DFT results

formula  space group  functional  ρλ product along the least favorable axis [×10⁻¹⁶ Ω m²]
Sr₉Sb₃N₂  P3̄m1, no. 164  r²SCAN+rVV10  67.3